{"compound": "VCr5", "space_group": "Cmmm", "method": "HSE", "near-Fermi-level density of states (DOS, window half-width ≈ 0.2 eV) [states/eV per atom]": 0.417}
{"compound": "Co4Ga3Pb", "space_group": "P4/mmm", "system": "on the lattice of Co4Ga3Ge", "method": "GGA-PBEsol", "magnetic moment per atom [μB/atom]": 0.1}
{"compound": "BaPb2Te2Se", "space_group": "Immm", "method": "AK13", "remark": "doubtful", "CBM effective mass [m_0]": 0.22}
{"compound": "MnCa₂SbO₆", "space_group": "C2/m", "system": "shear strain of +3.6% between the [001] and [010] directions", "method": "r²SCANh", "remark": "not the ground state", "calculated energy gap [eV]": 2.0}
{"compound": "Zn₆AgBa", "space_group": "P4/mmm", "method": "GGA-PBEsol", "volume [Å3/atom]": 20}
{"compound": "Al₁₀MgO₁₆", "space_group": "R3m", "method": "evGW0@r²SCAN", "calculated energy gap [eV]": 7.9}
{"compound": "BiLi₂TlCl₆", "space_group": "R-3", "system": "at 2 GPa", "method": "HSE", "calculated direct band gap [eV]": 4.020, "orientationally averaged effective hole mass (harmonic average) [m_0]": 0.642}
{"compound": "wurtz-kesterite ZnAg₂SiS₄", "system": "uniaxial [001] strain of +0.5%", "method": "MACE-MPA-0 (machine-learned potential)", "volume [Å3/atom]": 22}
{"compound": "BiZn₂CdSb", "space_group": "P-3m1", "system": "-1.5% (0001) biaxial strain", "method": "r²SCAN", "near-Fermi-level density of states (DOS, window half-width ≈ 0.2 eV) [states/eV per atom]": 0.297, "strain energy E_s [meV/atom]": 3.743, "average in-plane stress (σ_xx + σ_yy)/2 (tensile > 0) [GPa]": -1.526}
{"compound": "CdZnK₆H₁₀", "space_group": "I-42m", "method": "r²SCAN", "CBM effective mass [m_0]": 0.61}
{"compound": "ZnBeSeTe", "space_group": "Pmm2", "system": "-2% (010) biaxial strain", "method": "r²SCAN", "volume [Å3/atom]": 22}
{"compound": "CuNiCo₂", "space_group": "P2₁/m", "method": "GGA-PBEsol", "length of lattice vector a [Å]": 4.290, "unit-cell parameter b [Å]": 2.457, "c-axis lattice parameter [Å]": 8.174, "ρ [g/cm^3]": 9.398, "mean distance to the closest neighbouring atom [Å]": 2.431, "angle β between the conventional lattice vectors a and c [deg]": 99.91}